We ran G0W0@ωB97X-D3(BJ)//ωB97X-D3(BJ) on gaseous InBr3 (name: indium tribromide) (remark: not checked against measurements) and found that its E<sub>B</sub> of occupied level 8 (numbered from the HOMO, degenerate levels grouped) is 26.4 eV and its E<sub>B</sub> of occupied level 9 (numbered from the HOMO, degenerate levels grouped) is 26.4 eV.
When gaseous In(NEtMe)3 (name: tris(ethylmethylamido)indium) is calculated with G0W0@ωB97X-D3(BJ)//ωB97X-D3(BJ) (remark: not checked against measurements), the E<sub>B</sub> of occupied level 8 (numbered from the HOMO, degenerate levels grouped) is 12.6 eV, the E<sub>B</sub> of occupied level 9 (numbered from the HOMO, degenerate levels grouped) is 13.2 eV, the E<sub>B</sub> of occupied level 10 (numbered from the HOMO, degenerate levels grouped) is 13.4 eV, the E<sub>B</sub> of occupied level 11 (numbered from the HOMO, degenerate levels grouped) is 14.1 eV, the E<sub>B</sub> of occupied level 12 (numbered from the HOMO, degenerate levels grouped) is 14.4 eV and the E<sub>B</sub> of occupied level 13 (numbered from the HOMO, degenerate levels grouped) is 14.4 eV.
When gaseous Sn(dmae)2 (name: bis(2-dimethylaminoethoxo)tin) is calculated with G0W0@ωB97X-D3(BJ)//ωB97X-D3(BJ) (remark: not checked against measurements), the E<sub>B</sub> of occupied level 8 (numbered from the HOMO, degenerate levels grouped) is 12.8 eV, the E<sub>B</sub> of occupied level 9 (numbered from the HOMO, degenerate levels grouped) is 13.3 eV, the E<sub>B</sub> of occupied level 10 (numbered from the HOMO, degenerate levels grouped) is 13.3 eV, the E<sub>B</sub> of occupied level 11 (numbered from the HOMO, degenerate levels grouped) is 14.2 eV, the E<sub>B</sub> of occupied level 12 (numbered from the HOMO, degenerate levels grouped) is 14.3 eV and the E<sub>B</sub> of occupied level 13 (numbered from the HOMO, degenerate levels grouped) is 14.7 eV.
When gaseous Zn(iPr)2 (name: diisopropylzinc) is calculated with G0W0@ωB97X-D3(BJ)//ωB97X-D3(BJ) (remark: not checked against measurements), the E<sub>B</sub> of occupied level 8 (numbered from the HOMO, degenerate levels grouped) is 14.8 eV, the E<sub>B</sub> of occupied level 9 (numbered from the HOMO, degenerate levels grouped) is 15.0 eV, the E<sub>B</sub> of occupied level 10 (numbered from the HOMO, degenerate levels grouped) is 16.2 eV, the E<sub>B</sub> of occupied level 11 (numbered from the HOMO, degenerate levels grouped) is 16.5 eV, the E<sub>B</sub> of occupied level 12 (numbered from the HOMO, degenerate levels grouped) is 18.6 eV and the E<sub>B</sub> of occupied level 13 (numbered from the HOMO, degenerate levels grouped) is 18.9 eV.
We ran G0W0@ωB97X-D3(BJ)//ωB97X-D3(BJ) on gaseous GaHF2 (name: difluorohydridogallium) (remark: not checked against measurements) and found that its E<sub>B</sub> of occupied level 8 (numbered from the HOMO, degenerate levels grouped) is 36.0 eV.
We ran G0W0@ωB97X-D3(BJ)//ωB97X-D3(BJ) on gaseous AlMe2(iPr-amd) (name: (N,N'-diisopropylacetamidinato)dimethylaluminium) (remark: not checked against measurements) and found that its E<sub>B</sub> of occupied level 8 (numbered from the HOMO, degenerate levels grouped) is 12.6 eV, its E<sub>B</sub> of occupied level 9 (numbered from the HOMO, degenerate levels grouped) is 12.9 eV, its E<sub>B</sub> of occupied level 10 (numbered from the HOMO, degenerate levels grouped) is 13.0 eV, its E<sub>B</sub> of occupied level 11 (numbered from the HOMO, degenerate levels grouped) is 13.1 eV, its E<sub>B</sub> of occupied level 12 (numbered from the HOMO, degenerate levels grouped) is 13.8 eV and its E<sub>B</sub> of occupied level 13 (numbered from the HOMO, degenerate levels grouped) is 14.4 eV.
When gaseous ZnEt(vinyl) (name: ethyl(vinyl)zinc) is calculated with G0W0@ωB97X-D3(BJ)//ωB97X-D3(BJ) (remark: not checked against measurements), the E<sub>B</sub> of occupied level 8 (numbered from the HOMO, degenerate levels grouped) is 14.8 eV, the E<sub>B</sub> of occupied level 9 (numbered from the HOMO, degenerate levels grouped) is 15.1 eV, the E<sub>B</sub> of occupied level 10 (numbered from the HOMO, degenerate levels grouped) is 16.6 eV, the E<sub>B</sub> of occupied level 11 (numbered from the HOMO, degenerate levels grouped) is 16.7 eV, the E<sub>B</sub> of occupied level 12 (numbered from the HOMO, degenerate levels grouped) is 18.6 eV and the E<sub>B</sub> of occupied level 13 (numbered from the HOMO, degenerate levels grouped) is 19.9 eV.
When gaseous SbO(OH) (name: hydroxooxoantimony) is calculated with G0W0@ωB97X-D3(BJ)//ωB97X-D3(BJ) (remark: not checked against measurements), the E<sub>B</sub> of occupied level 8 (numbered from the HOMO, degenerate levels grouped) is 27.8 eV and the E<sub>B</sub> of occupied level 9 (numbered from the HOMO, degenerate levels grouped) is 31.0 eV.
When gaseous Mg(OEt)2 (name: diethoxomagnesium) is calculated with G0W0@ωB97X-D3(BJ)//ωB97X-D3(BJ) (remark: not checked against measurements), the E<sub>B</sub> of occupied level 8 (numbered from the HOMO, degenerate levels grouped) is 19.8 eV, the E<sub>B</sub> of occupied level 9 (numbered from the HOMO, degenerate levels grouped) is 19.9 eV, the E<sub>B</sub> of occupied level 10 (numbered from the HOMO, degenerate levels grouped) is 23.5 eV and the E<sub>B</sub> of occupied level 11 (numbered from the HOMO, degenerate levels grouped) is 29.5 eV.
We ran G0W0@ωB97X-D3(BJ)//ωB97X-D3(BJ) on gaseous AlCl(NMe2)2 (name: chlorobis(dimethylamido)aluminium) (remark: not checked against measurements) and found that its E<sub>B</sub> of occupied level 8 (numbered from the HOMO, degenerate levels grouped) is 13.8 eV, its E<sub>B</sub> of occupied level 9 (numbered from the HOMO, degenerate levels grouped) is 13.9 eV, its E<sub>B</sub> of occupied level 10 (numbered from the HOMO, degenerate levels grouped) is 15.2 eV, its E<sub>B</sub> of occupied level 11 (numbered from the HOMO, degenerate levels grouped) is 15.5 eV, its E<sub>B</sub> of occupied level 12 (numbered from the HOMO, degenerate levels grouped) is 15.9 eV and its E<sub>B</sub> of occupied level 13 (numbered from the HOMO, degenerate levels grouped) is 16.6 eV.
When gaseous Zn(OH)(hfac) (name: (hexafluoroacetylacetonato)(hydroxo)zinc) is calculated with G0W0@ωB97X-D3(BJ)//ωB97X-D3(BJ) (remark: not checked against measurements), the E<sub>B</sub> of occupied level 8 (numbered from the HOMO, degenerate levels grouped) is 15.4 eV, the E<sub>B</sub> of occupied level 9 (numbered from the HOMO, degenerate levels grouped) is 15.7 eV, the E<sub>B</sub> of occupied level 10 (numbered from the HOMO, degenerate levels grouped) is 15.8 eV, the E<sub>B</sub> of occupied level 11 (numbered from the HOMO, degenerate levels grouped) is 16.4 eV, the E<sub>B</sub> of occupied level 12 (numbered from the HOMO, degenerate levels grouped) is 16.8 eV and the E<sub>B</sub> of occupied level 13 (numbered from the HOMO, degenerate levels grouped) is 17.0 eV.